[DFT (PBEsol)] Pt4GeSi3 (Cmc21), +1% biaxial strain in the (001) plane, other dimensions held: density of states within about 0.4 eV of the Fermi energy = 0.264 states/eV per atom, total energy per atom referenced to zero strain = 3.622 meV/atom, avg. in-plane stress (+ = tension) = 3.916 GPa
[r2SCAN meta-GGA] Sn₄Si₄C₅Ge₃ (Pm), ε_biax = -2.25% in the (100) plane: density of states within about 0.4 eV of the Fermi energy = 0.130 states/eV per atom, avg. in-plane stress (+ = tension) = -5.860 GPa
[DFT (PBE)] AgCuGeO₃ (Pmm2) (remark: doubtful): density of states within about 0.4 eV of the Fermi energy = 0.243 states/eV per atom, spin polarization ratio near the Fermi energy = -18.55 %
[revTPSS] WGeSi (Cm): density of states within about 0.4 eV of the Fermi energy = 0.182 states/eV per atom
[r2SCAN meta-GGA] Hf₄CN₂ (Cmme), at 5 GPa: density of states within about 0.4 eV of the Fermi energy = 0.448 states/eV per atom
[r2SCAN meta-GGA] lithium copper titanium sulfide LiCuTi₄S₈ (F4̄3m), ε_[111] = -2%, uniaxial (remark: doubtful): density of states within about 0.4 eV of the Fermi energy = 0.471 states/eV per atom
[DFT (PBEsol)] intermetallic MnFePdNi₉ (Amm2): density of states within about 0.4 eV of the Fermi energy = 1.157 states/eV per atom, spin polarization ratio near the Fermi energy = -34.66 %, largest local magnetic moment (spin contribution) = 3.154 μ_B
[r2SCAN meta-GGA] Nb2CN (C2/m), +4.5% uniaxial strain along [100], other dimensions held: density of states within about 0.4 eV of the Fermi energy = 0.335 states/eV per atom, total energy per atom referenced to zero strain = 33.15 meV/atom, uniaxial stress σ (positive in tension) = 19.42 GPa